DFT results

Task: estimate the rVV10 result for Mo2S2SeTe in Cm (-1% biaxial strain in the (100) plane).
Answer: V/N 20.7 Å3/atom

Task: estimate the WC result for ScZrRh2 in Fm-3m.
Answer: DOS within ~0.2 eV of EF 0.779 states/eV per atom and ⟨vF⟩ 4.260 10⁵ m/s

Q: What does rev-vdW-DF2 give for AgCuZnSiTe2Se2 in P1 (remark: doubtful: it includes the strain energy of another functional's geometry)?
A: The ΔE_mix vs. I-4 AgCuZnSiSe4 and I-4 AgCuZnSiTe4 is 9.665 meV/atom.

Q: What does MS2 give for TlGaF4 in P4/mmm?
A: The computed electronic band gap is 4.30 eV.

Q: What does r2SCAN give for CuAl3P2Se2 in P-4m2 (+1% biaxial strain in the (001) plane)?
A: The lattice strain perpendicular to the (001) planes is -1.115 %.

Task: estimate the r2SCAN result for V2W3CN4 in P3m1.
Answer: density 12.46 g/cm3, mean nearest-neighbor separation 2.130 Å, unit-cell parameter a 2.838 Å, c-axis lattice parameter 13.78 Å and V-site bond length averaged over the 6 nearest neighbours 2.105 Å

Task: estimate the r2SCAN result for In5P2AsSb2 in R3m (remark: doubtful: two programs disagree under PBEsol).
Answer: directionally averaged lattice thermal conductivity κL at 300 K 10.69 W/m-K, κL perpendicular to c at 300 K 11.92 W/m-K and isotopically pure lattice thermal conductivity κ_pure at 300 K, averaged over x, y and z 10.73 W/m-K

Task: estimate the r2SCAN result for MgCd3SSe3 in R3m (-1% biaxial strain in the (0001) plane).
Answer: lowest optical phonon frequency at Γ (imaginary shown as negative) 28.33 cm-1

Task: estimate the LDA result for InBi in F-43m.
Answer: DOS within ~0.2 eV of EF 0.123 states/eV per atom

Task: estimate the MS2 result for AcAgOTe in P4/nmm.
Answer: computed Eg^dir 1.573 eV

Q: What does HSE06 give for Al5As4Sb in I-4m2 (remark: doubtful)?
A: The harmonic mean of the directional hole effective masses is 0.273 m_e.

Q: What does r2SCAN give for SrMg2Ti2O7 in Imm2 (-3% uniaxial strain along [100])?
A: The lowest optical phonon frequency at Γ (imaginary shown as negative) is 113.1 cm-1, the relative permittivity εr (electronic contribution, averaged over directions) is 4.504 and the long-wavelength index of refraction (isotropic average) is 2.122.